Ru(0001), with a quarter layer of O in hcp hollows (2×2), surface Ru atom (bonded to 9 Ru, and to C of the adsorbate; 1.2 Å below the adsorbate-free surface's top heavy atom) beside intact adsorbed thiophene, coverage 0.99 per nm²; PBEsol ΔSCF on r2SCAN+rVV10 geometries (remark: its lab check passed, but had no case like this; partly dissociated, with a bond stretched by over 18%; a bond of the surface opens); Ru 3d5/2 core-level binding energy relative to E_F (calibrated against one experimental peak): 279.62 eV; Ru 3d5/2 BE shift from the substrate signal: -0.37 eV
bare RuAl(110), surface Ru atom (bonded to 6 Al and 4 Ru, and to Cl of the adsorbate; 0.2 Å above the adsorbate-free surface's top heavy atom; one of 4 alike) beside intact adsorbed HfCl4, coverage 1.00 per nm²; RPBE ΔSCF on r2SCAN+rVV10 geometries (remark: its lab check passed, but had no case like this; its calibration, in a metal, may not carry over; at best metastable, as a reacted form is lower); Ru 3d5/2 core-level binding energy relative to E_F (calibrated against one experimental peak): 278.88 eV